{"compound": "tetragonal (P42/nmc) ZrO2 with Sr on 6.25% of the cation sites and compensating vacancies on 3.12% of the O sites", "system": "clamped to the polar phase's (111) plane at -2% biaxial strain, in its own lowest orientation, one quasi-random Zr30Sr2O62 cell", "method": "LDA", "remark": "the same calculation in r2SCAN+rVV10 missed its lab check; linear only in small fields; functionals disagree widely", "mean static permittivity (at fixed strain)": 37.0, "static permittivity normal to the film (at fixed strain, with its fourfold axis at about 55° to the film's normal)": 34.7, "lowest principal static permittivity (at fixed strain)": 23.2, "middle principal static permittivity (at fixed strain)": 32.4, "highest principal static permittivity (at fixed strain)": 55.3}
{"compound": "perovskite SrTiO3 with 1 Sr substituting for Ti and 1 O vacancy per 8 formula units", "system": "lowest-energy config. found, stress = 0, SG P1, pseudocubic a ≤ b ≤ c, single domain, 0 K, const. strain", "method": "PBEsol", "remark": "the same calculation in r2SCAN+rVV10 missed its lab check; the cell is polar, so this may be a frozen ferroelectric's response; omits the quantum motion that keeps real SrTiO3 non-polar", "mean static permittivity": 45.1, "static permittivity along a": 41.9, "static permittivity along b": 52.4, "static permittivity along c": 40.9}
{"compound": "Ta,N-codoped monoclinic HfO2 (P21/c) with Ta on 6.25% of cation sites and N on 3.12% of anion sites", "system": "zero stress, one Hf30Ta2O62N2 special quasirandom structure (SQS)", "method": "r2SCAN+rVV10", "mean static permittivity (at fixed strain)": 18.0, "lowest principal static permittivity (at fixed strain)": 14.5, "middle principal static permittivity (at fixed strain)": 19.2, "highest principal static permittivity (at fixed strain)": 20.3}
{"compound": "Ba-doped polar orthorhombic HfO2 (Pca2₁) with Ba on 3.12% of cation sites and charge-compensating vacancies on 1.56% of O sites", "system": "(001)-oriented film at -3% biaxial strain, single Hf31BaO63 special quasirandom structure", "method": "PBEsol", "remark": "not checked against measurements", "mean static permittivity (at fixed strain)": 20.6, "static permittivity normal to the film (at fixed strain)": 22.5, "mean optical permittivity": 5.16, "static permittivity along the long axis a (at fixed strain)": 18.3, "static permittivity along b (at fixed strain)": 21.0, "static permittivity along the polar axis c (at fixed strain)": 22.5}
{"compound": "Bi-doped polar orthorhombic Hf0.5Zr0.5O2 (Pca2₁) with Bi on 18.8% of cation sites and charge-compensating vacancies on 4.69% of O sites", "system": "zero stress, one Hf13Zr13Bi6O61 special quasirandom structure (SQS)", "method": "r2SCAN", "mean static permittivity (at fixed strain)": 29.7, "static permittivity along the long axis a (at fixed strain)": 27.1, "static permittivity along b (at fixed strain)": 30.2, "static permittivity along the polar axis c (at fixed strain)": 31.9}
{"compound": "tetragonal (P42/nmc) Hf0.5Zr0.5O2 with La on 12.5% of the cation sites and Ta on 12.5% of the cation sites", "system": "stress-free, one quasi-random Hf12Zr12La4Ta4O64 cell", "method": "r2SCAN+rVV10", "remark": "this method missed its lab check; the tetragonal cell is distorted, and is tetragonal only on average; the atoms moved further after the cell was relaxed, which leaves some stress", "mean static permittivity (at fixed strain)": 32.7, "lowest principal static permittivity (at fixed strain)": 26.4, "middle principal static permittivity (at fixed strain)": 34.5, "highest principal static permittivity (at fixed strain)": 37.1}
{"compound": "cerium-doped ZrO2 in the polar Pca2_1 phase, Ce on 12.5% of cation sites", "system": "(001)-oriented film at 0% biaxial strain, single Zr28Ce4O64 special quasirandom structure", "method": "LDA", "remark": "not checked against measurements", "mean static permittivity (at fixed strain)": 27.8, "static permittivity normal to the film (at fixed strain)": 31.3, "mean optical permittivity": 5.81, "static permittivity along the long axis a (at fixed strain)": 23.3, "static permittivity along b (at fixed strain)": 28.9, "static permittivity along the polar axis c (at fixed strain)": 31.3}
{"compound": "Mg-doped polar orthorhombic Hf0.5Zr0.5O2 (Pca2₁) with Mg on 6.25% of cation sites and charge-compensating vacancies on 3.12% of O sites", "system": "(001)-oriented film at 0% biaxial strain, single Hf15Zr15Mg2O62 special quasirandom structure", "method": "PBEsol", "remark": "not checked against measurements", "mean static permittivity (at fixed strain)": 24.5, "static permittivity normal to the film (at fixed strain)": 26.9, "mean optical permittivity": 5.16, "static permittivity along the long axis a (at fixed strain)": 20.9, "static permittivity along b (at fixed strain)": 25.5, "static permittivity along the polar axis c (at fixed strain)": 26.9}